First-principles data

Crystal & Space group & System & experiment & Functional & Remark & Result \\
\hline
ordered IrGa₀.₅Al₀.₅ & P4/mmm & - & - & BEEF-vdW & without LO-TO splitting & highest zone-center phonon frequency 357 cm-1 \\
fluorite-type cobalt disilicide & - & under biaxial strain of +1% in the (110) plane & unstrained CoSi2 (Fm-3m): resistivity = 15 μΩ cm (single crystal, 298 K, high residual resistivity from defects) & r²SCAN & - & phonon-limited resistivity at 300 K 9.4 μΩ cm \\